{"compound": "orthorhombic TaW", "space_group": "Cmmm, no. 65", "system": "+1.2% equibiaxial strain in (001)", "method": "EAM (force field)", "total energy per atom referenced to zero strain [meV atom⁻¹]": 6.066, "mean in-plane stress (negative in compression) [GPa]": 4.720}
{"compound": "rock-salt MgSe", "space_group": "Fm-3m", "system": "+2.4% biaxial strain in the (111) plane", "method": "PBEsol", "total energy per atom referenced to zero strain [meV atom⁻¹]": 9.332, "mean in-plane stress (negative in compression) [GPa]": 3.022}
{"compound": "rhombohedral ordered KCl₀.₆Br₀.₄", "space_group": "R-3m, no. 166", "system": "+3.6% [0001]/[11-20] shear strain", "method": "PET-OMAD-S (machine-learned potential)", "total energy per atom referenced to zero strain [meV atom⁻¹]": 1.676, "τ_shear [GPa]": 0.466}
{"compound": "FeCoPtNi", "space_group": "Pmmm", "system": "+3.6% shear strain between [001] and [010]", "method": "EAM (force field)", "total energy per atom referenced to zero strain [meV atom⁻¹]": 4.135, "τ_shear [GPa]": 3.152}